formula & space group & functional & result \\
\hline
ordered Rb0.5K2.5As & No. 156 & MACE-MPA-0 (machine-learned potential) & shear modulus (Hill average) 8.10 GPa; Young's modulus (Hill average) 20.58 GPa; elastic constant C11 30.43 GPa; elastic constant C12 14.58 GPa; elastic constant C13 5.47 GPa; elastic constant C33 25.34 GPa \\
ZnCaAsI & No. 166 & MACE-MPA-0+D3(BJ) (machine-learned potential) & shear modulus (Hill average) 16.18 GPa; Young's modulus (Hill average) 40.23 GPa; elastic constant C11 66.42 GPa; elastic constant C12 20.38 GPa; elastic constant C13 9.31 GPa; elastic constant C33 37.14 GPa \\
H5NCl2 & Imm2 & rev-vdW-DF2 & shear modulus (Hill average) 5.18 GPa; Young's modulus (Hill average) 13.95 GPa; Poisson's ratio (Hill average) 0.346 \\
HfCa2S4 & No. 55 & PET-OMAD-S (machine-learned potential) & shear modulus (Hill average) 30.61 GPa; Young's modulus (Hill average) 78.56 GPa; Poisson's ratio (Hill average) 0.283; longitudinal speed of sound in a polycrystal 4.911 km/s; transverse speed of sound in a polycrystal 2.700 km/s; elastic Debye temperature 320.4 K \\